Computed values

A (110)-oriented surface of Ga<sub>2</sub>PBi (space group I-42d, tetragonal) (d<sub>slab</sub> = 6.2 Å) was studied in SCAN (remark: doubtful: it includes the strain energy of another functional's geometry), where its surface energy equals 0.65 J/m².

A (100)-oriented surface of Pt<sub>4</sub>Si (space group P4/nmm, tetragonal) (d<sub>slab</sub> = 7.9 Å) was studied in BLYP (remark: doubtful: it includes the strain energy of another functional's geometry), where its surface energy equals 1.17 J/m².

Within DFT-PBEsol, a (001)-oriented surface of EuH<sub>2</sub> (space group Pnma, orthorhombic) (d<sub>slab</sub> = 13.8 Å) is found to have a surface energy of 0.86 J/m².

A (010)-oriented surface of W<sub>7</sub>Ag (space group Cmmm, orthorhombic) (d<sub>slab</sub> = 8.9 Å) was studied in EAM (force field), where its surface energy equals 2.29 J/m².

A (101)-oriented surface of NbRu<sub>3</sub>Ge<sub>2</sub> (space group P4/mmm, tetragonal) (d<sub>slab</sub> = 8.6 Å) was studied in optB88-vdW (remark: doubtful: it includes the strain energy of another functional's geometry), where its surface energy equals 1.92 J/m².

Within DFT (r2SCAN), a (110)-oriented surface of MnFe<sub>2</sub>Ge (space group F-43m, cubic) (d<sub>slab</sub> = 7.9 Å) (remark: doubtful) is found to have a surface energy of 1.55 J/m².

A (101)-oriented surface of Ti<sub>3</sub>Zn<sub>2</sub>Ga (space group P4/mmm, tetragonal) (d<sub>slab</sub> = 8.1 Å) was studied in PET-MAD-S 1.6 (machine-learned potential), where its surface energy equals 2.10 J/m².

Within hybrid DFT (HSE06), a (110)-oriented surface of Mg<sub>5</sub>AgSn<sub>4</sub> (space group P4/mmm, tetragonal) (d<sub>slab</sub> = 4.7 Å) (remark: doubtful: it includes the strain energy of another functional's geometry) is found to have a surface energy of 0.53 J/m².

A (11-20)-oriented surface of ZrPdAg (space group P6<sub>3</sub>/mmc, hexagonal) (d<sub>slab</sub> = 4.7 Å) was studied in DFT-PBEsol, where its surface energy equals 1.46 J/m².

The (010) surface of ScBiS2 (space group C2/c) (5.5 Å film) was studied in AM05 (remark: doubtful: it includes the strain energy of another functional's geometry), where its surface energy equals 0.61 J/m².

A (11-20)-oriented surface of K<sub>2</sub>PbSnAs<sub>2</sub> (space group P3m1, trigonal) (d<sub>slab</sub> = 8.4 Å) was studied in BLYP, where its surface energy equals 0.25 J/m².

Within DFT-PBEsol, the (001) surface of Ti3Nb2C4 (space group C2/m) (6.5 Å film) is found to have a surface energy of 2.66 J/m².